DFT results

PET-MAD, by classical dynamics gives ZnSiO3 [Cmme] (element: Zn, temperature: 1200, vacancies: 2) (remark: perhaps an upper limit) a log₁₀ D_tr of Zn (or upper bound) at 1200 K for a vacancy fraction of 2% on its sublattice (universal-potential MD) of -6.98 cm²/s.